DFT results

When Ca4Zn2N2BiSb (space group I4/mmm) is calculated with HSE, the calculated band gap is 0.00 eV.
When Ag2SrTe2 (space group I4/mmm) is calculated with HSE, the calculated band gap is 1.26 eV.
When PdCoV6 (space group Pm-3) is calculated with r²SCAN, the calculated band gap is 0.00 eV.
When AlMn (space group I4_1/amd) is calculated with PBEsol+DMFT, the calculated band gap is 0.00 eV.
When a (100)-oriented surface of CuAg4 (space group Cmcm) (t_film = 4.0 Å) is calculated with HSE, the calculated band gap is 0.00 eV.
We ran HSE on a (100)-oriented surface of SnSc5Te5 (space group C2/m) (t_film = 12.2 Å) and found that its calculated band gap is 0.00 eV.
When a (110)-oriented surface of RuW2Ta3 (space group P4/mmm) (t_film = 9.0 Å) is calculated with HSE, the calculated band gap is 0.00 eV.
When a (11-20)-oriented surface of Ni3Si4 (space group R-3m) (t_film = 7.2 Å) is calculated with r²SCAN, the calculated band gap is 0.00 eV.
When RuGa2 (space group Fddd) is calculated with DFT-LDA (remark: doubtful: the gap is so narrow that the bands may be crossed or inverted), the calculated band gap is 0.13 eV. In experiments on RuGa2 (Fddd), the optical gap is 0.85 eV (298 K).
We ran DFT-LDA on MgCa2O3 (space group Immm) and found that its calculated band gap is 3.98 eV.
We ran HSE12 on an isolated sheet of Mg2SeI2 (space group R-3m) (number of layers: 3) and found that its calculated band gap is 3.79 eV.
We ran GGA-PBEsol on CdAg (space group Pm-3m) and found that its calculated band gap is 0.00 eV. In experiments on it, the band gap is 0 eV (metallic, no gap).